Calculated properties

crystal; space group; theory; bulk modulus [GPa]
rhombohedral Ca3Ni8Pt; #166; r²SCAN; 123
clinopyroxene NaMnGe2O6; -; r2SCAN+U; 93
Na2Mn3O7; P-1; r2SCAN+U; 92
bulk Janus 3R-MoSeS; -; r2SCAN+rVV10; 54
orthorhombic Zr3Ti3Au2; #25; r²SCAN; 129
monoclinic CsCeP2S6; #14; r2SCAN+rVV10; 26
W2Rh5Pt; Amm2; r²SCAN; 311
tetragonal CaYNi4P4; #123; r²SCAN; 140